[r2SCAN+rVV10 with HSE06 band edges] fcc Pd(100) contact to monoclinic Al₂O₃(100), fit 2 (remark: this method failed a lab check: a barrier's change between two metals on one substrate): electron Schottky barrier = 3.01 eV, hole Schottky barrier = 3.63 eV